First-principles data

## tetragonal AgKO in I4/mmm, C$_{\mathrm{O}}$ defect, at the allowed chemical potentials that minimize its formation energy
r²SCAN with HSE06 band edges results
energy of formation for net charge +2 with the electron chemical potential at the VBM: 6.86 eV
energy of formation for net charge +1 with the electron chemical potential at the VBM: 6.93 eV
energy of formation for net charge 0 with the electron chemical potential at the VBM: 8.58 eV
energy of formation for net charge -1 with the electron chemical potential at the VBM: 10.88 eV

## InIrSe3 in R-3, (2-1-16) surface, ending in Se over Se and In2Ir2Se2, from the bulk band edges
hybrid DFT (HSE06) results
IP: 5.7 eV

## PtIn6Ge2O9 in Fm-3m, O vacancy, site 4b at 0.5 0.5 0.5
r²SCAN with HSE06 band edges results
remark: further charges may be stable
(+2/+1) thermodynamic transition level above the valence band edge: 1.67 eV
(+2/+1) thermodynamic transition level below the conduction band edge: 0.88 eV
(+1/0) thermodynamic transition level above the valence band edge: 1.98 eV
(+1/0) thermodynamic transition level below the conduction band edge: 0.57 eV

## orthorhombic TiP$_2$S$_6$ (100) in Fdd2, terminated by a half-occupied layer of S, with S, P, a half-occupied layer of S and Ti beneath, from the bulk band edges
DFT (r2SCAN) results
electron affinity χ: 4.7 eV